Formula	Space group	Functional	Remark	Result
C24H22Cl2CoN6O2	P-1	r2SCAN+rVV10	-	elastic tensor component C44 11.1 GPa; elastic tensor component C55 10.2 GPa; elastic tensor component C66 7.0 GPa; elastic tensor component C14 -4.5 GPa; elastic tensor component C15 1.3 GPa; elastic tensor component C16 -0.6 GPa
MnN2S2	P-1	r2SCAN+rVV10	-	elastic tensor component C24 -2.1 GPa; elastic tensor component C25 0.1 GPa; elastic tensor component C26 0.2 GPa; elastic tensor component C34 1.1 GPa; elastic tensor component C35 1.8 GPa; elastic tensor component C36 1.1 GPa
Fe9Ga7O24	P1, no. 1	r2SCAN+U	-	elastic tensor component C24 0.4 GPa; elastic tensor component C25 -3.5 GPa; elastic tensor component C26 -1.4 GPa; elastic tensor component C34 -1.2 GPa; elastic tensor component C35 -1.2 GPa; elastic tensor component C36 -1.2 GPa
RhPd7	Fm-3m, no. 225	DFT (r2SCAN)	-	elastic tensor component C11 238 GPa; elastic tensor component C12 159 GPa; elastic tensor component C44 88.5 GPa
Bi2MnPd3O8	P-1	r2SCAN+U	-	elastic tensor component C11 151 GPa; elastic tensor component C12 73.5 GPa; elastic tensor component C13 64.7 GPa; elastic tensor component C22 231 GPa; elastic tensor component C23 87.2 GPa; elastic tensor component C33 213 GPa
Ti10Ga6C	P-31m, no. 162	DFT (r2SCAN)	-	elastic tensor component C11 263 GPa; elastic tensor component C12 94.3 GPa; elastic tensor component C13 62.0 GPa; elastic tensor component C33 226 GPa; elastic tensor component C44 90.3 GPa; elastic tensor component C15 14.8 GPa
SrNi2Si3	Cmcm, no. 63	DFT (r2SCAN)	-	elastic tensor component C44 63.8 GPa; elastic tensor component C55 60.9 GPa; elastic tensor component C66 36.8 GPa
Ca4Zn3Ga5	Pm, no. 6	DFT (r2SCAN)	-	elastic tensor component C44 60.4 GPa; elastic tensor component C55 39.6 GPa; elastic tensor component C66 35.1 GPa; elastic tensor component C15 -0.4 GPa; elastic tensor component C25 -0.2 GPa; elastic tensor component C35 -0.3 GPa
PdPtSe4	P2/m, no. 10	r2SCAN+rVV10	-	elastic tensor component C46 -17.5 GPa
Mo5Pt4	I4/mmm, no. 139	DFT (r2SCAN)	-	elastic tensor component C11 441 GPa; elastic tensor component C12 136 GPa; elastic tensor component C13 244 GPa; elastic tensor component C33 374 GPa; elastic tensor component C44 172 GPa; elastic tensor component C66 63.9 GPa
C6H16N6NiS2	P-1	r2SCAN+rVV10	-	elastic tensor component C45 -5.2 GPa; elastic tensor component C46 -0.4 GPa; elastic tensor component C56 5.2 GPa
CaAuZn2Ga	Imm2, no. 44	DFT (r2SCAN)	-	elastic tensor component C44 27.8 GPa; elastic tensor component C55 25.5 GPa; elastic tensor component C66 24.3 GPa
Ag2TiIn	Fm-3m, no. 225	DFT (r2SCAN)	-	elastic tensor component C11 106 GPa; elastic tensor component C12 102 GPa; elastic tensor component C44 70.4 GPa
DyNiC2	Amm2, no. 38	DFT (r2SCAN)	-	elastic tensor component C44 142 GPa; elastic tensor component C55 97.1 GPa; elastic tensor component C66 88.3 GPa
BaS3O9	P21	DFT (r2SCAN)	-	elastic tensor component C46 2.9 GPa
MnAs2S4	C2/m, no. 12	r2SCAN+rVV10	-	elastic tensor component C46 -0.7 GPa
Ba4Rh2In3	C2/m	DFT (r2SCAN)	-	elastic tensor component C11 42.2 GPa; elastic tensor component C12 27.8 GPa; elastic tensor component C13 14.8 GPa; elastic tensor component C22 53.6 GPa; elastic tensor component C23 23.8 GPa; elastic tensor component C33 42.7 GPa
Ti4Zn3Al	Pmmm	DFT (r2SCAN)	-	elastic tensor component C11 160 GPa; elastic tensor component C12 94.6 GPa; elastic tensor component C13 94.0 GPa; elastic tensor component C22 167 GPa; elastic tensor component C23 81.6 GPa; elastic tensor component C33 168 GPa
Sr2Cu4SnGe3	P-4m2, no. 115	DFT (r2SCAN)	-	elastic tensor component C11 133 GPa; elastic tensor component C12 37.2 GPa; elastic tensor component C13 57.4 GPa; elastic tensor component C33 125 GPa; elastic tensor component C44 42.8 GPa; elastic tensor component C66 37.5 GPa
Pr2SiO4Te	P21/c, no. 14	DFT (r2SCAN)	-	elastic tensor component C11 112 GPa; elastic tensor component C12 48.7 GPa; elastic tensor component C13 55.0 GPa; elastic tensor component C22 175 GPa; elastic tensor component C23 63.4 GPa; elastic tensor component C33 159 GPa
ZrTiZnAl	P4mm, no. 99	DFT (r2SCAN)	-	elastic tensor component C11 162 GPa; elastic tensor component C12 79.9 GPa; elastic tensor component C13 89.7 GPa; elastic tensor component C33 149 GPa; elastic tensor component C44 102 GPa; elastic tensor component C66 48.5 GPa
Au8Al2Si	Immm, no. 71	DFT (r2SCAN)	elastically unstable	elastic tensor component C44 20.7 GPa; elastic tensor component C55 -7.9 GPa; elastic tensor component C66 45.4 GPa
TlMnF4	C2/c	r2SCAN+U	-	elastic tensor component C46 -7.6 GPa
Cs3ReO5	Cmcm, no. 63	DFT (r2SCAN)	-	elastic tensor component C44 11.8 GPa; elastic tensor component C55 18.0 GPa; elastic tensor component C66 15.4 GPa
CaTi4N6	Cmcm, no. 63	DFT (r2SCAN)	-	elastic tensor component C11 507 GPa; elastic tensor component C12 100 GPa; elastic tensor component C13 123 GPa; elastic tensor component C22 437 GPa; elastic tensor component C23 130 GPa; elastic tensor component C33 309 GPa
Sc6GeTe5	C2/m	DFT (r2SCAN)	-	elastic tensor component C44 47.9 GPa; elastic tensor component C55 47.5 GPa; elastic tensor component C66 37.3 GPa; elastic tensor component C15 -12.4 GPa; elastic tensor component C25 11.8 GPa; elastic tensor component C35 0.9 GPa
PdPtAl	Pnma, no. 62	DFT (r2SCAN)	-	elastic tensor component C44 67.6 GPa; elastic tensor component C55 44.7 GPa; elastic tensor component C66 76.9 GPa
KHPO3F	P21, no. 4	DFT (r2SCAN)	-	elastic tensor component C46 0.3 GPa
SrY2Se3	Immm, no. 71	r2SCAN+rVV10	-	elastic tensor component C11 124 GPa; elastic tensor component C12 17.1 GPa; elastic tensor component C13 76.2 GPa; elastic tensor component C22 175 GPa; elastic tensor component C23 17.9 GPa; elastic tensor component C33 128 GPa
SrMg4Ag2	P42/mnm, no. 136	DFT (r2SCAN)	-	elastic tensor component C11 56.3 GPa; elastic tensor component C12 32.3 GPa; elastic tensor component C13 38.7 GPa; elastic tensor component C33 65.1 GPa; elastic tensor component C44 32.8 GPa; elastic tensor component C66 24.5 GPa
TbNi(SO4)(OH)3	Pnma, no. 62	r2SCAN+U	-	elastic tensor component C44 37.0 GPa; elastic tensor component C55 46.6 GPa; elastic tensor component C66 48.6 GPa
KAlSb4	Pnma, no. 62	r2SCAN+rVV10	-	elastic tensor component C11 37.1 GPa; elastic tensor component C12 17.9 GPa; elastic tensor component C13 13.5 GPa; elastic tensor component C22 74.1 GPa; elastic tensor component C23 12.1 GPa; elastic tensor component C33 44.3 GPa